DFT results

Compound & Space group & Case & Functional & Remark & Result \\
\hline
amorphous In-Ga-O with In:Ga = 1:1 & - & Ga atom (bonded to 4 O at 1.77 to 1.90 Å), quenched sample no. 5, free of defects & r2SCAN & such values missed their lab check; a learned potential made the glass & quadrupole interaction constant C_Q of the ⁷¹Ga nucleus 25.3 MHz; EFG tensor asymmetry 0.36 \\
Cu & Fm-3m, no. 225 & Mg randomly substituted for Cu, concentration of 5.8 per 100 host sites & PBEsol & - & root mean square deviation (RMSD) of atomic positions from the lattice sites 0.06 Å; maximum principal strain across cells, referenced to the volume-matched perfect crystal, with an uncertainty of up to 2 percentage points 0.5 % \\
5-layer stack of InSe in AbbA BccB AbbA CaaC AbbA stacking & - & stacking listed bottom to top, anions in uppercase & HSE06 on r²SCAN+rVV10 geometries & not checked against measurements & V_2 − V_1 (mean electrostatic potential at each layer's atoms, layers numbered from the bottom) 13.5 mV; V_3 − V_2 (mean electrostatic potential at each layer's atoms, layers numbered from the bottom) 0.9 mV; V_4 − V_3 (mean electrostatic potential at each layer's atoms, layers numbered from the bottom) -1.0 mV; V_5 − V_4 (mean electrostatic potential at each layer's atoms, layers numbered from the bottom) -14.0 mV \\
InGaZnO4 in non-crystalline form & - & reaction In-O + H2 → In-H + H-O of one molecule with one In-O bond, at one representative 2.19 Å In–O bond, attacked In coordinated by 6 O, leaving O by 4 In at 108°, 112° and 139° to that bond & transition-state theory on r²SCAN+rVV10 & not checked against measurements; a learned potential made the glass; other bonds change too; may be several orders of magnitude too high; the search is unsure in glasses with a metal; reducing the cations instead may be far more favourable; no tunnelling or back reaction & log₁₀ of the elementary-step rate constant in s⁻¹ once the molecule has reached the bond, at 25 °C -1.5; log10 of the reaction rate per bond in s⁻¹ at 25 °C, in equilibrium with the gas at 1 bar -20.8 \\
amorphous Ga-Zn oxide (Ga:Zn = 2:1) & - & Ga atom (bonded to 4 O; 3.14 Å from the defect) at interstitial H (charge +1; as a hydroxyl; nearest metals Ga at 2.3 Å, Ga at 2.6 Å, Ga at 2.7 Å, Ga at 3.1 Å and Ga at 3.3 Å) & r2SCAN & not checked against measurements; a learned potential made the glass; includes a lasting rearrangement of the glass; without the cell's charged background, about 0.2 eV higher per unit of positive charge; with the core hole its sign may differ & initial-state chemical shift of the Ga 1s binding energy from its mean in the defect-free film 0.10 eV; initial-state chemical shift of the Ga 1s XPS binding energy from the same atom's defect-free value 0.21 eV \\
RuAl(001)/PbTiO3(001)/RuAl(001) capacitor (P4mm film, Ru-terminated electrodes) under short-circuit boundary conditions & - & film of 16 cation layers, bottom termination TiO2, top termination PbO, CsCl-structure RuAl electrodes matched to the film lattice, ideal abrupt interfaces, single-domain & RPBE on r²SCAN+rVV10 geometries & not checked against measurements; the electrode is strained by up to 8.0%; carriers spilled into the film in r2SCAN+rVV10, so barriers and fields reflect a pinned band edge, not the interface; such voltages were far off in lab checks, mostly with the wrong sign & V_built-in (top-electrode minus bottom-electrode electron barrier, zero electric displacement) 0.16 V \\
InAlP2 & P-4m2, no. 115 & Pd(Al) & HSE06 & - & highest stable defect charge state 1 e; lower end of the stable charge-state range -2 e \\
clean TiO2(110) (rutile) & - & ligand transfer O* + Hhfac → O-H* + hfac*, which hands hfac to a top Ti atom (originally bonded to 5 O), surface unit cell of 1.15 nm² & HSE06-D3(BJ)//r²SCAN+rVV10 & not checked against measurements; sensitive to the slab's thickness & initial-state adsorption energy E_ads (negative values indicate binding) -1.21 eV; reaction energy with the separated reactants as the zero of energy -1.32 eV; reaction energy relative to the separated reactants, surface in its most stable configuration found -2.19 eV \\
Ni2Al3 & P-3m1, no. 164 & suspended 1.06 nm diameter [0001]-oriented nanowire, 32-atom Al19Ni13 repeat unit & PBEsol on rescaled r²SCAN geometries & not checked against measurements & energy ΔE above the bulk crystal at T = 0 K with Ni metal as the reservoir for atoms in excess of stoichiometry 0.636 eV/atom; 0 K surface excess energy per nominal area with a metallic Ni reservoir for off-stoichiometric atoms 2.01 J m-2 \\
HfZrO4 & Pc, no. 7 & Si(Hf)-Sr(Hf) associate, ferroelectric orthorhombic phase with alternating (001) planes of Hf and Zr, q = -1, S = 1/2, near-C1 symmetry & DD-PBE0 on HSE06 geometries & this charge is never the stable one & summed spin population Σρ(Hf) -0.01 electrons; summed spin population Σρ(O) 1.01 electrons; summed spin population Σρ(Si) 0.00 electrons; summed spin population Σρ(Sr) 0.01 electrons; summed spin population Σρ(Zr) -0.01 electrons \\
ReCl5 + SiH3N(CH3)2 → Re(N(CH3)2)Cl4 + SiH3Cl (ligand exchange, gas phase) & - & - & r²SCAN-D4//ωB97X-D3(BJ) & not checked against measurements; strong spin-orbit coupling is left out & enthalpy change of the reaction at 298 K -99.6 kJ mol⁻¹ \\
Dy2O3 & Ia-3, no. 206 & Ce(Dy), site 8a, first shell 6 × O at 2.28 Å on average, in the dopant's best-case growth limit, with Ce at 0 eV and Dy at -0.3 eV versus their elemental reference phases & r²SCAN with HSE06 band edges & the guest's 4f shell is frozen; not checked against measurements & E_form at the VBM (q = +1) -3.32 eV; E_form at the VBM (q = 0) 0.10 eV; E_form at the VBM (q = -1) 5.44 eV; formation energy (EF = Eg/2) -0.60 eV \\
amorphous In-Zn-O with In:Zn = 2:1 & - & In atom (with a share of the trapped electrons; neighbours O at 2.09, 2.20, 2.20 and 2.46 Å; nearest metal In at 3.13 Å; 1.71 Å from the defect) at an O vacancy (charge 0; the missing O was bonded to 3 In and 1 Zn; nearest metals In at 1.7 Å, In at 2.2 Å, Zn at 2.3 Å, In at 2.7 Å and Zn at 3.4 Å) & LAK on r²SCAN geometries & such values missed their lab check, which had only other elements; a learned potential made the glass; it may ionize in a larger cell & nuclear quadrupole interaction constant C_Q(¹¹⁵In) -255 MHz; EFG tensor asymmetry 0.32 \\
initially bare 4H-SiC(11-20), after adsorbing 7.5 HF per nm² & - & removal of one surface atom as SiF4(g), 1.07 nm² cell & r²SCAN+rVV10 & not checked against measurements; an upper bound & energy required for removal at the least strongly held site found, any ligands being taken from the surface 9.96 eV \\
bare monoclinic-phase HfO2 (-111) substrate & - & C atom (bonded to 2 O and C, and to O of the surface) of intact adsorbed CF3COOH, at a coverage of 0.76/nm² & HSE06 ΔSCF on r²SCAN+rVV10 geometries & not checked against measurements; at best metastable, as a reacted form is lower; a bond of the surface opens & C 1s CLS vs. the C site with 2 O and one C as bonded neighbors in gas-phase CF3COOH -1.62 eV \\
bare θ-TaN(0001), ending in Ta & - & ordered monolayer of the thiol C6H6S (R-SH → RS* + ½ H2, R = phenyl), Γ = 3.36 molecules nm⁻², 1/cell & BEEF-vdW on rev-vdW-DF2 geometries & not checked against measurements; the uncoated surface has a lower, rebuilt form; a ring has leant over, and binds through its carbons & energy change per molecule on reaction of the gas with the uncoated surface (negative if energy is released) -3.04 eV \\
rhombohedral Bi2Te3 & R-3m, no. 166 & W(i) & r²SCAN+rVV10 & - & r_min(W–Te), charge state q = +3 2.83 Å; r_min(W–Te), charge state q = +2 2.74 Å; r_min(W–Te), charge state q = 0 2.46 Å \\
gas-phase formation of MoH2F4 and SiH3F from MoHF5 and SiH4 via ligand exchange & - & - & r²SCAN-D4//ωB97X-D3(BJ) & not checked against measurements; a species has a lower, rearranged form & enthalpy change of the reaction at 298 K -46.2 kJ mol⁻¹ \\
diffusion of the pair of substitutional Mg and a vacancy on Ni sites along the (110) twin boundary in MnP-type NiSi & - & - & r2SCAN & not checked against measurements; the defect's lowest form includes an antisite, and might come apart; a path might leave an antisite behind & Em along [001] 2.26 eV; Em along [1-10] 2.26 eV; minimum migration barrier over directions, relative to the bulk value -0.13 eV; migration barrier in the easiest direction minus the bulk's, plus the segregation energy -1.75 eV \\
h-BN & - & N(B)-Va(B) associate, at the measured lattice, charge +2, C2v symmetry, atom: one of the defect's two N, with 2 N as neighbours & r2SCAN & the defect's name may not fit its relaxed structure & Einstein wavenumber ν̃_E in the stiffest direction with the remaining atoms held fixed 975 cm⁻¹; second-highest vibrational wavenumber from the single-atom partial Hessian (all other atoms frozen) 819 cm⁻¹; lowest principal Einstein frequency of the atom with the rest of the lattice held fixed 320 cm⁻¹ \\
bare Co(0001) surface & - & Cl atom (in Cl4W; bonded to W, and to 2 Co of the surface; Cl-W 2.43 Å, Cl-surface Co 2.49 to 2.55 Å) of reacted WCl6 (split into Cl4W (on Co) and 2 × Cl (on Co)), at a coverage of 1.19/nm² & r²SCAN ΔSCF on r²SCAN+rVV10 geometries & its lab check passed, but had no case like this; other products may be lower & binding energy of the Cl 2p3/2 photoemission line (zero at the Fermi level, calibrated using one measured line) 199.07 eV \\
bixbyite In2O3 & - & C(O)-Ti(In) associate, charge +1, on the In site with 6 O at 2.13 to 2.23 Å, atom: O with 1 C at 1.53 Å, 1 Ti at 2.03 Å and 2 In at 2.40 to 2.42 Å, 1.5 Å from the defect & HSE06 ΔSCF on r²SCAN geometries & such values missed their lab check & ΔBE(O 1s) vs. defect-free bulk 1.53 eV \\
gas-phase conversion of NbI5 to Nb(OOH)I4 via protonolysis by H2O2 with release of HI & - & - & PBE0-D3(BJ)//ωB97X-D3(BJ) & the same calculation in ωB97M-V missed its lab check on transition metals' reaction enthalpies & enthalpy change of the reaction at 298 K -21.5 kJ mol⁻¹ \\
wurtzite AlN & P63mc, no. 186 & Mg(Al)-Va(N) associate, q = -1, S = 1/2, approximate Cs symmetry & DD-PBE0 on HSE06 geometries & - & summed spin population Σρ(Al) 0.66 electrons; summed spin population Σρ(Mg) 0.06 electrons; summed spin population Σρ(N) 0.28 electrons \\
diamond cubic Si & - & C(Si)-Pt(Si) associate, lowest-energy structure taken separately for each charge & HSE06 & - & algebraically smallest eigenvalue of Pij, the elastic dipole tensor, in the 0 charge state (positive if the crystal expands) -23.6 eV; P2 (q = 0), elastic dipole tensor eigenvalue with P1 ≤ P2 ≤ P3 (positive for expansion) -23.6 eV; largest eigenvalue of the defect force-dipole tensor at charge 0 (positive when the defect expands the lattice) -4.7 eV \\
Ni3Si & Pm-3m, no. 221 & K solute, chemical-potential range limited by precipitation of the pure elements or by vacancies forming spontaneously, without other compounds as competing phases & RPBE on r²SCAN geometries & the same calculation in r2SCAN missed its lab check; this route is in doubt & activation energy for Ni-vacancy-mediated diffusion at equilibrium under Ni-rich conditions, referenced to the most stable site 3.52 eV; equilibrium activation energy for diffusion by the Ni vacancy mechanism, relative to its most stable site (Si-rich limit) 1.30 eV \\
the reaction Mo(CH2CHCH2)Cp(CO)2* → Mo(cyclo[CCHCHCHCH])(CH2CHCH2)(CO)2* + H* on Mo(110) precovered with 11.4 O per nm² & - & 1.75 nm² cell & r²SCAN+rVV10//rev-vdW-DF2 & the same calculation in rev-vdW-DF2 missed its lab check on clean surfaces' barriers; the layer has a lower arrangement that the search missed; the layer rearranges into a higher form than its reference, and a lower one may exist & saddle-point energy with respect to the gaseous reactant -0.08 eV \\
WC & P-6m2, no. 187 & WC structure, under uniaxial tensile stress along [0001] & r2SCAN & past the first instability in r2SCAN & transverse strain along [2-1-10] at 15% tensile strain -2.1 %; transverse strain along [2-1-10] at 17.5% tensile strain -2.4 %; transverse strain along [2-1-10] at 20% tensile strain -2.7 %; transverse strain along [2-1-10] at 22.5% tensile strain -3.1 %; transverse strain along [2-1-10] at 25% tensile strain -3.5 %; transverse strain along [2-1-10] at 27.5% tensile strain -3.9 % \\
α-cristobalite SiO2 (101) with a trimethylsiloxy grafting density of 2.4 nm⁻² and a surface OH density of 2.4 nm⁻² & - & C atom (in C5H5F3O2; bonded to H and 2 C) of reacted trifluoroacetylacetone (enol) (turned into C6H8F3O2 (with CH3 from the slab, on Si)), at a coverage of 0.61/nm² & PBEsol ΔSCF on r²SCAN+rVV10 geometries & not checked against measurements; one of several forms of this termination; other products may be lower & core-level C 1s binding-energy shift (relative to C bonded to H and 2 C in gaseous Htfac) -1.95 eV \\
HfSiO4 & I41/amd, no. 141 & Al(Si)-H(i) associate, charge -1, spin 1/2, about C1 symmetry, nucleus: O with 1 Si at 1.64 Å and 2 Hf at 2.15 to 2.19 Å, 2.1 Å from the atom with the most spin & PBEsol on HSE06 geometries & this charge is never the stable one & ¹⁷O hyperfine coupling (Axx + Ayy + Azz)/3 -35.3 MHz; anisotropic ¹⁷O hyperfine coupling constant b (A∥ = a + 2b) -8.93 MHz; e²qQ/h for ¹⁷O -2.55 MHz; ∫(ρ↑ − ρ↓) dV over the atom's Voronoi cell 0.054 electrons \\
reaction Pt(acac)2(g) + 23 H2O2(g) → Pt(s) + 10 CO2(g) + 30 H2O(g) & - & acac: acetylacetonate & optB88-vdW//rev-vdW-DF2 & this method missed its lab check, putting depositions too far uphill & electronic reaction energy ΔEr -71.28 eV; reaction free energy at 200 °C with each gas at 1 bar -82.26 eV; reaction free energy at 300 °C with each gas at 1 bar -84.42 eV; reaction free energy at 400 °C with each gas at 1 bar -86.52 eV \\
the reaction Ru(C2H5)Cp(CO)2* → Ru(cyclo[CCHCHCHCH])(C2H5)(CO)2* + H* on Ru(10-15) precovered with 1.8 (Cp) per nm² & - & 1.69 nm² cell & optB88-vdW//rev-vdW-DF2 & the same calculation in rev-vdW-DF2 missed its lab check on clean surfaces' barriers & activation energy from the adsorbed reactant 0.46 eV; saddle-point energy with respect to the gaseous reactant -2.73 eV \\